First-principles data

Formula  Space group  Case  Theory  Remark  Result
orthorhombic Ge2ZrSiO6  Pmm2  -  GGA-PBEsol  -  density 4.932 g/cm³; mean distance to the nearest neighbour 1.858 Å; lattice constant a 3.808 Å; lattice constant b 7.161 Å; lattice constant c 4.453 Å; mean distance from the Si site to its first shell of neighbours 1.603 Å
tetragonal V4Au5  I4/mmm  -  GGA-PBEsol  -  density 14.32 g/cm³; mean distance to the nearest neighbour 2.613 Å; lattice constant a 9.039 Å; lattice constant c 3.374 Å; mean distance from the Au site to its first shell of neighbours 2.903 Å
tetragonal Pt2As  P4/nmm  -  GGA-PBE  -  density 14.95 g/cm³; mean distance to the nearest neighbour 2.567 Å; lattice constant a 3.752 Å; lattice constant c 7.338 Å; mean distance from the As site to its 9 nearest neighbours 2.943 Å
monoclinic ordered Al0.5In0.5N  Pm  Pm-type order, 56% pairs of dissimilar atoms  GGA-PBEsol  doubtful: the cells may differ in a second way, such as a distortion that only some of them made, so their differences needn't come from the stated change  density 6.371 g/cm³; mean distance to the nearest neighbour 2.030 Å; lattice constant a 5.887 Å; lattice constant b 2.952 Å; lattice constant c 7.745 Å; β of the conventional cell 99.40 °